At the r²SCAN level, monoclinic Au3MoNi (No. 15) shows a D(E) averaged from about 0.2 eV below to about 0.2 eV above EF of 0.815 states/eV per atom.

According to OFR2, rhombohedral Br6KRe (No. 148) (-3% biaxial strain in the (0001) plane, other dimensions held) has a D(E) averaged from about 0.2 eV below to about 0.2 eV above EF of 0.559 states/eV per atom, a spin polarisation of the electronic states near the Fermi level of 100 % and a maximum local spin moment of 1.647 Bohr magnetons.

At the PBEsol level, Fe3B2 (P4/mbm) shows a D(E) averaged from about 0.2 eV below to about 0.2 eV above EF of 0.830 states/eV per atom, a spin polarisation of the electronic states near the Fermi level of -25.52 %, a polycrystalline shear modulus in the Voigt-Reuss-Hill approximation of 138.5 GPa, a Hill-averaged Young's modulus of 352.6 GPa, an elastic modulus C11 of 427.4 GPa and an elastic modulus C12 of 165.7 GPa.

According to LDA, cubic HfPd3 (No. 221) has a D(E) averaged from about 0.2 eV below to about 0.2 eV above EF of 0.283 states/eV per atom and an average Fermi velocity of 2.777 10⁵ m/s.

According to r²SCAN, monoclinic O6RuSr3 (No. 12) (-1.5% uniaxial strain along [100], other dimensions held) has a D(E) averaged from about 0.2 eV below to about 0.2 eV above EF of 0.429 states/eV per atom, a spin polarisation of the electronic states near the Fermi level of 100 %, a maximum local spin moment of 1.437 Bohr magnetons, a strain energy of 2.224 meV/atom and a longitudinal stress in uniaxial tension (+) or compression (−) of -3.016 GPa.

At the r²SCAN level, tetragonal yttrium dicarbide shows a D(E) averaged from about 0.2 eV below to about 0.2 eV above EF of 0.242 states/eV per atom and an average Fermi velocity of 9.649 10⁵ m/s.

According to PBEsol, tetragonal Al2Ti3W (No. 123) has a D(E) averaged from about 0.2 eV below to about 0.2 eV above EF of 0.667 states/eV per atom.

According to r²SCAN, monoclinic nickel diselenide (No. 12) (+3.6% biaxial strain in the (001) plane) has a D(E) averaged from about 0.2 eV below to about 0.2 eV above EF of 0.537 states/eV per atom, a strain energy of 21.24 meV/atom and an avg. in-plane stress (+ = tension) of 5.007 GPa.

According to PBEsol, tetragonal CHf4N4V (No. 107) has a D(E) averaged from about 0.2 eV below to about 0.2 eV above EF of 0.452 states/eV per atom, a spin polarisation of the electronic states near the Fermi level of 34.23 % and a maximum local spin moment of 1.283 Bohr magnetons.

At the SCAN level, cubic Ag4HfZn (No. 216) shows a D(E) averaged from about 0.2 eV below to about 0.2 eV above EF of 0.271 states/eV per atom.

According to LDA, tetragonal Al2NiPt (No. 119) has a D(E) averaged from about 0.2 eV below to about 0.2 eV above EF of 0.231 states/eV per atom, an average Fermi velocity of 7.961 10⁵ m/s, a relative energy vs. the Fm-3m polymorph of 41.49 meV/atom, a polycrystalline shear modulus in the Voigt-Reuss-Hill approximation of 59.48 GPa, a Hill-averaged Young's modulus of 162.7 GPa and a Poisson's ratio from the Hill-averaged bulk and shear moduli of 0.367.

According to PBEsol, L10 RhV (+1% uniaxial strain along [100]) has a D(E) averaged from about 0.2 eV below to about 0.2 eV above EF of 1.091 states/eV per atom, an average Fermi velocity of 4.349 10⁵ m/s, a strain energy of 1.260 meV/atom and a longitudinal stress in uniaxial tension (+) or compression (−) of 3.237 GPa.

According to PBEsol, cubic CoMgTi2 (No. 216) has a D(E) averaged from about 0.2 eV below to about 0.2 eV above EF of 1.282 states/eV per atom, an average Fermi velocity of 1.785 10⁵ m/s and a spin polarisation of the electronic states near the Fermi level of 71.39 %.

According to LDA, 1T-vanadium(IV) sulfide (-1.5% biaxial strain in the (10-10) plane) has a D(E) averaged from about 0.2 eV below to about 0.2 eV above EF of 0.714 states/eV per atom and an average Fermi velocity of 3.247 10⁵ m/s.

At the GAM level, tetragonal Co8Pt (No. 139) shows a D(E) averaged from about 0.2 eV below to about 0.2 eV above EF of 1.103 states/eV per atom, a spin polarisation of the electronic states near the Fermi level of -76.13 % and a maximum local spin moment of 1.864 Bohr magnetons.

According to r²SCAN-L, HfTe2 (P63/mmc) has a D(E) averaged from about 0.2 eV below to about 0.2 eV above EF of 0.184 states/eV per atom.

At the HSE06 level, tetragonal Bi2NbSi2Zr (No. 99) shows a D(E) averaged from about 0.2 eV below to about 0.2 eV above EF of 0.230 states/eV per atom.

At the LDA level, rhombohedral GaSe2Ta2 (No. 166) shows a D(E) averaged from about 0.2 eV below to about 0.2 eV above EF of 0.442 states/eV per atom.

According to r²SCAN, cubic F6HfNb (No. 225) (remark: doubtful: a missing or small moment may come from starting with too little spin, or none) has a D(E) averaged from about 0.2 eV below to about 0.2 eV above EF of 1.345 states/eV per atom, an elastic modulus C11 of 240.9 GPa, an elastic modulus C12 of 22.01 GPa and an elastic modulus C44 of -3.03 GPa.

At the PBEsol+D3(BJ) level, tetragonal AgPSb2Se2 (No. 119) (on the lattice of AgIn2PSe2) shows a D(E) averaged from about 0.2 eV below to about 0.2 eV above EF of 0.447 states/eV per atom.

According to r²SCAN+rVV10, tetragonal RuV7 (No. 139) (-3% uniaxial strain along [001]) has a D(E) averaged from about 0.2 eV below to about 0.2 eV above EF of 0.993 states/eV per atom, a strain energy of 8.851 meV/atom and a longitudinal stress in uniaxial tension (+) or compression (−) of -7.213 GPa.

According to LDA, orthorhombic Ge2MoSi4W2 (No. 42) (+3% shear strain between [001] and [100]) has a D(E) averaged from about 0.2 eV below to about 0.2 eV above EF of 0.141 states/eV per atom.

According to MS2, tetragonal Al4CuRu (No. 123) has a D(E) averaged from about 0.2 eV below to about 0.2 eV above EF of 0.455 states/eV per atom.

At the r²SCAN level, Am2O2BrCl (P4mm) (+3% biaxial strain in the (100) plane) (remark: doubtful) shows a D(E) averaged from about 0.2 eV below to about 0.2 eV above EF of 0.638 states/eV per atom and a spin polarisation of the electronic states near the Fermi level of 100 %.

According to LDA, TlGeTe3 (P-31m) has a D(E) averaged from about 0.2 eV below to about 0.2 eV above EF of 0.449 states/eV per atom.

According to PBEsol, tetragonal Bi2Mg4N (No. 139) has a D(E) averaged from about 0.2 eV below to about 0.2 eV above EF of 0.365 states/eV per atom, a polycrystalline shear modulus in the Voigt-Reuss-Hill approximation of 17.30 GPa, a Hill-averaged Young's modulus of 47.33 GPa, an elastic modulus C11 of 85.62 GPa, an elastic modulus C12 of 56.63 GPa and an elastic modulus C13 of 38.31 GPa.

According to GFN1-xTB (tight binding), monoclinic C2Ge3Si3 (No. 6) (+0.5% biaxial strain in the (001) plane) has a D(E) averaged from about 0.2 eV below to about 0.2 eV above EF of 0.148 states/eV per atom, a strain energy of 0.345 meV/atom and an avg. in-plane stress (+ = tension) of 0.680 GPa.

According to LDA, orthorhombic Ga2Mn3Si (No. 65) has a D(E) averaged from about 0.2 eV below to about 0.2 eV above EF of 0.624 states/eV per atom, a spin polarisation of the electronic states near the Fermi level of -35.65 % and a maximum local spin moment of 2.217 Bohr magnetons.

According to HSE06, trigonal Al3Cu2Pt (No. 164) has a D(E) averaged from about 0.2 eV below to about 0.2 eV above EF of 0.164 states/eV per atom.

According to HSE06, AlB2-type niobium diboride (No. 191) (+3% shear strain between [11-20] and [0001]) has a D(E) averaged from about 0.2 eV below to about 0.2 eV above EF of 0.275 states/eV per atom and an average Fermi velocity of 10.29 10⁵ m/s.

At the PBEsol+D3(BJ) level, CaAu4P2 (R-3m) shows a D(E) averaged from about 0.2 eV below to about 0.2 eV above EF of 0.191 states/eV per atom.

According to LDA, hexagonal S4TaW (No. 187) has a D(E) averaged from about 0.2 eV below to about 0.2 eV above EF of 0.397 states/eV per atom.